Simulation summary

According to HSE06 on r²SCAN+rVV10 geometries, rutile TiO2 with 2 Dy for Ti and 1 O vacancy in 12 formula units (lowest arrangement found, stress-free, space group P1) (remark: not checked against measurements; the rutile cell is partly reconstructed; the rutile cell can't hold a distortion that may lower it; 4f levels left out) has a theoretical E_g of 3.69 eV.

At the DD-PBE0 on r²SCAN+rVV10 geometries level, perovskite-phase BaTiO₃ with Ba and O vacancies (1 and 1, respectively, per 8 formula units) (lowest arrangement found, stress-free, space group Cm) (remark: not checked against measurements) shows a theoretical E_g of 3.65 eV.

At the LDA level, rutile TiO₂ ((101) film at 0% biaxial strain, space group P42/mnm) (remark: not checked against measurements) shows a theoretical E_g of 1.84 eV.

According to HSE06 on r²SCAN+rVV10 geometries, the tetragonal (P42/nmc) phase of ZrO₂ doped with Ga on 12.5% of cation sites, with 3.12% of the O sites vacant for charge compensation (clamped to the polar phase's (111) plane at +2% biaxial strain, in its own lowest orientation, one quasi-random Zr28Ga4O62 cell) (remark: not checked against measurements; the tetragonal cell is distorted, and is tetragonal only on average) has a theoretical E_g (counting any defect levels) of 5.50 eV.

At the HSE06 on r²SCAN+rVV10 geometries level, an antiparallel bilayer of PtSe2 in AbC AcB stacking (under a vertical pressure of 1 GPa, sites lettered from the bottom, anions in capitals) (remark: not checked against measurements) shows a theoretical E_g of 1.10 eV.

According to r²SCAN+rVV10, Al₀.₈₃Sc₀.₁₇N (wurtzite), In content 4.17% of cation sites (stress-free, one quasi-random Al38Sc8In2N48 cell) (remark: the same calculation in HSE06 missed its lab check) has a theoretical E_g (counting any defect levels) of 4.12 eV.

At the PBEsol level, tetragonal P42/nmc ZrO₂ co-doped with Ga on 12.5% of cation sites and F on 6.25% of anion sites (stress-free, one quasi-random Zr28Ga4O60F4 cell) (remark: not checked against measurements) shows a theoretical E_g (counting any defect levels) of 4.01 eV.

At the r²SCAN+rVV10 level, rock salt AlN with Ca on 4.17% of the cation sites and Zr on 4.17% of the cation sites (stress-free, one quasi-random Al44Ca2Zr2N48 cell) (remark: the same calculation in HSE06 missed its lab check) shows a theoretical E_g (counting any defect levels) of 3.02 eV.

According to r2SCAN, Sn-doped polar orthorhombic HfO₂ (Pca2₁) with Sn on 6.25% of cation sites ((001) film at +2% biaxial strain, one quasi-random Hf30Sn2O64 cell) (remark: not checked against measurements) has a theoretical E_g (counting any defect levels) of 4.51 eV.

According to HSE06, (Li, Ta)-codoped w-AlN with Li on 12.5% and Ta on 12.5% of cation sites (stress-free, one quasi-random Al36Li6Ta6N48 cell) (remark: this method missed its lab check) has a theoretical E_g (counting any defect levels) of 1.14 eV.

At the HSE06 on r²SCAN+rVV10 geometries level, antipolar orthorhombic (Pbca) HfO2 with Al on 12.5% of the cation sites and compensating vacancies on 3.12% of the O sites, with the dopants filling adjacent cation planes in turn, normal to the polar phase's b axis (stress-free, Hf28Al4O62 cell) (remark: not checked against measurements) shows a theoretical E_g (counting any defect levels) of 5.61 eV.

At the LDA level, Gd-Ta co-doped m-ZrO₂ (P21/c), 12.5 cat% Gd and 12.5 cat% Ta (stress-free, one quasi-random Zr24Gd4Ta4O64 cell) (remark: not checked against measurements; 4f levels left out) shows a theoretical E_g (counting any defect levels) of 3.38 eV.

According to HSE06 on r²SCAN+rVV10 geometries, Al₀.₆₇Sc₀.₃₃N (wurtzite), Y content 16.7% of cation sites (stress-free, one quasi-random Al24Sc16Y8N48 cell) (remark: this method missed its lab check) has a theoretical E_g (counting any defect levels) of 3.97 eV.

According to HSE06, AlN (wurtzite), Ga content 50% of cation sites (stress-free, one quasi-random Al24Ga24N48 cell) (remark: this method missed its lab check) has a theoretical E_g (counting any defect levels) of 4.33 eV.

According to HSE06 on r²SCAN+rVV10 geometries, (Gd,Sc):HfO₂, tetragonal P42/nmc, 3.12% Gd plus 3.12% Sc cation-site substitution with compensating vacancies on 1.56% of O sites (stress-free, one quasi-random Hf30GdScO63 cell) (remark: not checked against measurements; the tetragonal cell is distorted, and is tetragonal only on average; 4f levels left out) has a theoretical E_g (counting any defect levels) of 5.91 eV.

According to HSE06 on r²SCAN+rVV10 geometries, Ce-doped polar orthorhombic ZrO₂ (Pca2₁) with Ce on 6.25% of cation sites ((111) film at +3% biaxial strain, one quasi-random Zr30Ce2O64 cell) (remark: not checked against measurements) has a theoretical E_g (counting any defect levels) of 3.90 eV.

At the HSE06 level, Ce-doped polar orthorhombic HfO₂ (Pca2₁) with Ce on 9.38% of cation sites (stress-free, one quasi-random Hf29Ce3O64 cell) (remark: not checked against measurements) shows a theoretical E_g (counting any defect levels) of 4.07 eV.

According to HSE06 on r²SCAN+rVV10 geometries, O-deficient Y-doped monoclinic Hf₀.₅Zr₀.₅O₂ (P21/c), 6.25% of cations replaced by Y, 1.56% of O sites vacant to balance the dopant and 1.56% more vacant and uncompensated (stress-free, one quasi-random Hf15Zr15Y2O62 cell) (remark: not checked against measurements; a structure wasn't relaxed in its final electronic state) has a theoretical E_g (counting any defect levels) of 1.65 eV.

According to HSE06 on r²SCAN+rVV10 geometries, wurtzite GaN with Zn on 8.33% of the cation sites and Zr on 8.33% of the cation sites (stress-free, one quasi-random Ga40Zn4Zr4N48 cell) (remark: this method missed its lab check) has a theoretical E_g (counting any defect levels) of 2.92 eV.

At the HSE06 on r²SCAN+rVV10 geometries level, the 4-formula-unit perovskite SrTiO₃ cell containing 2 Sc in place of Ti and 1 vacant O site (lowest arrangement found, stress-free, space group Cm) (remark: not checked against measurements) shows a theoretical E_g of 4.62 eV.

According to HSE06 on r²SCAN+rVV10 geometries, the 180° domain wall on (10-10) in wurtzite GaN (the zigzag inversion boundary IDB*, at -3% biaxial strain across the polar axis) (remark: not checked against measurements; small changes of the gap are unreliable) has a theoretical E_g (of a single domain, on the supercell's k-mesh) of 3.33 eV, a theoretical E_g (with the walls, on the supercell's k-mesh) of 3.42 eV, a ΔE_VBM relative to a single domain of -0.03 eV and a conduction band edge relative to a single domain's of 0.07 eV.

At the r2SCAN level, zinc blende AlN with Er on 8.33% of the cation sites (stress-free, one quasi-random Al44Er4N48 cell) (remark: the same calculation in HSE06 missed its lab check; 4f levels left out) shows a theoretical E_g (counting any defect levels) of 3.62 eV.

According to DD-PBE0 on r²SCAN+rVV10 geometries, Ca-substituted Ruddlesden-Popper Sr₃Ti₂O₇ (4 Ca on Sr sites per 2 f.u.) (lowest arrangement found, stress-free, space group Cmc21) (remark: not checked against measurements) has a theoretical E_g of 3.82 eV.

At the HSE06 on r²SCAN+rVV10 geometries level, a coherent rutile TiO₂/GeO₂ multilayer with periodic (001) stacking (2 and 1 cation planes in turn, stress-free, space group P21/c) (remark: not checked against measurements) shows a theoretical E_g of 3.00 eV.

At the HSE06 on r²SCAN+rVV10 geometries level, Mg-doped wurtzite ZnO with Mg on 25% of cation sites, confined to alternate (0001) planes (stress-free, Zn36Mg12O48 cell, uniform polarization reversal through the layered hexagonal structure) shows a theoretical E_g (at the transition state) of 3.09 eV.

According to r²SCAN+rVV10, non-polar orthorhombic (Pbcn) HfO2 with Sc on 12.5% of the cation sites and compensating vacancies on 3.12% of the O sites (stress-free, one quasi-random Hf28Sc4O62 cell) (remark: not checked against measurements) has a theoretical E_g (counting any defect levels) of 4.28 eV.

At the HSE06 on r²SCAN+rVV10 geometries level, orthorhombic lanthanum indium oxide shows a theoretical E_g of 4.40 eV.

At the r²SCAN+rVV10 level, polar orthorhombic (Pca21) Hf0.5Zr0.5O2 with La on 6.25% of the cation sites and compensating vacancies on 1.56% of the O sites ((001) film at 0% biaxial strain, one quasi-random Hf15Zr15La2O63 cell) (remark: not checked against measurements) shows a theoretical E_g (counting any defect levels) of 3.94 eV.

At the HSE06 on r²SCAN+rVV10 geometries level, polar orthorhombic (Pca21) Hf₀.₅Zr₀.₅O₂ with In on 6.25% of the cation sites and Ta on 6.25% of the cation sites (stress-free, one quasi-random Hf14Zr14In2Ta2O64 cell, uniform polarization reversal with oxygen crossing the cation planes, through Pbcm) shows a theoretical E_g (at the transition state) of 5.28 eV.

According to LDA, a parallel bilayer of H-MoTe2 in AbA BcB stacking (under a vertical pressure of 0.5 GPa, sites lettered from the bottom, anions in capitals) (remark: not checked against measurements) has a theoretical E_g of 0.89 eV.

According to HSE06 on r²SCAN+rVV10 geometries, perovskite SrTiO₃ with 4 Ti replaced by Hf in a supercell of 8 formula units (one quasi-random cell, stress-free, space group Cc) (remark: not checked against measurements) has a theoretical E_g of 4.13 eV.

According to HSE06 on r²SCAN+rVV10 geometries, Ti-doped polar orthorhombic ZrO₂ (Pca2₁) with Ti on 6.25% of cation sites ((001) film at -1% biaxial strain, one quasi-random Zr30Ti2O64 cell, uniform polarization reversal through the tetragonal structure) has a theoretical E_g (at the transition state) of 4.85 eV.